Compound	Method	Remark	Result
amorphous 69.3TiO$_{2}$·19.6Ta$_{2}$O$_{5}$·11.1Al$_{2}$O$_{3}$	r2SCAN+rVV10	a learned potential made the glass; this method failed its lab check; its conductivities tend to be low	Allen-Feldman thermal conductivity (100 K) 0.401 W/(m K); Allen-Feldman thermal conductivity (150 K) 0.583 W/(m K); Allen-Feldman thermal conductivity (200 K) 0.721 W/(m K); Allen-Feldman thermal conductivity (250 K) 0.823 W/(m K); Allen-Feldman thermal conductivity (400 K) 0.997 W/(m K); Allen-Feldman thermal conductivity (500 K) 1.05 W/(m K)
a-Ge$_{31}$Se$_{69}$	r2SCAN+rVV10	a learned potential made the glass; this method failed its lab check; its conductivities tend to be low	Allen-Feldman thermal conductivity (100 K) 0.132 W/(m K); Allen-Feldman thermal conductivity (150 K) 0.143 W/(m K); Allen-Feldman thermal conductivity (200 K) 0.148 W/(m K); Allen-Feldman thermal conductivity (250 K) 0.151 W/(m K); Allen-Feldman thermal conductivity (400 K) 0.154 W/(m K); Allen-Feldman thermal conductivity (500 K) 0.155 W/(m K)
a-Si$_{0.9}$Zr$_{0.1}$O$_{0.959}$N$_{0.694}$	r2SCAN+rVV10	a learned potential made the glass; this method failed its lab check; its conductivities tend to be low	Allen-Feldman thermal conductivity (600 K) 1.27 W/(m K)
amorphous 41.5ZnO·32.7SnO$_{2}$·13.2In$_{2}$O$_{3}$·12.6Ga$_{2}$O$_{3}$	r2SCAN+rVV10	a learned potential made the glass; this method failed its lab check; its conductivities tend to be low	Allen-Feldman thermal conductivity (600 K) 0.912 W/(m K)